Calculations on rhombohedral CaPt5As (R-3, #148) with DFT-r2SCAN yield a plasma frequency ω_p of 2.22 eV, a root mean square (RMS) electron velocity on the Fermi surface of 2.39 ×10⁵ m/s, a ρ_0λ product of 27.1 ×10⁻¹⁶ Ω m², a lowest plasma frequency ω_p of 2.16 eV, a maximum Drude plasma frequency of 2.34 eV and a ρ_0λ along the best axis of 23.5 ×10⁻¹⁶ Ω m².